Simulation summary

Within DFT-LDA, AuAg$_2$Cu$_2$In$_7$ (P2) (-3% biaxial strain in the (001) plane) is found to have a density of states within about 0.4 eV of the Fermi energy of 0.351 states/eV per atom.